Computed values

Crystal, Space group, Case, Functional, Remark, Result
HfZr2S4Se2, P3m1, "La atom occupying a Hf lattice site, 1 of 4 replaced", PET-OMat-S+D3(BJ) (machine-learned potential), -, substitution energy 0.87 eV
Y2SSeH2, P-3m1, -, PET-OMAD-S (machine-learned potential), -, volume 15.3 Å³ per atom
Ba2Rh3IrSn4, P-4m2, "neutral interstitial Ir, 30-atom cell, μi = μi(pure element)", HSE06, doubtful: it includes the strain energy of another functional's geometry, defect formation energy 1.56 eV
HfTi4N5, I4/mmm, -, r2SCAN+SOC, -, density of states within about 0.4 eV of the Fermi level 0.411 states/eV per atom
BeZnSn2As4, I-4, -, LDA, doubtful: the gap is so narrow that the bands may be inverted, mean electron mass 0.02 electron masses
mitrofanovite Pt3Te4, R-3m, "Ag atom occupying a Pt lattice site (next to 3 Pt and 3 Te), 1 of 12 replaced", r2SCAN+SOC, -, density of states within about 0.4 eV of the Fermi level 0.333 states/eV per atom
Au8Ag3In2, Cmmm, "neutral Ag-on-In antisite, 26-atom cell, from the pure elements", rev-vdW-DF2, doubtful: it includes the strain energy of another functional's geometry, defect formation energy 0.67 eV
NbTi3O8, Pmm2, -, PBEsol+DMFT, -, largest lasting moment of a d shell in the paramagnet 0.116 μB; largest instantaneous moment of a d shell 1.363 μB
Cr2Al3, P4132, -, SevenNet-0 (machine-learned potential), without LO-TO splitting, top optical phonon 298 cm⁻¹
Mn2Ni4Zn3, C2/m, "(110) surface, 9.9-Å-thick slab", HSE06, -, density of states within about 0.2 eV of the Fermi level 0.292 states/eV per atom; spin polarisation near the Fermi level -16.53 %; largest spin moment on one atom 4.260 μB
rutile VO2, -, "(101) surface, 4.8-Å-thick slab", PBEsol+SOC, doubtful: it includes the strain energy of another functional's geometry, surface energy 0.93 J/m²
ordered ThTlAuSe2.5S0.5, Amm2, -, r2SCAN, -, onset of strong absorption (10 per μm) 2.487 eV; reflectance at 589 nm 32.31 %; refractive index at 589 nm 3.626; extinction coefficient at 589 nm 0.163; refractive index at 193 nm 1.900; extinction coefficient at 193 nm 1.736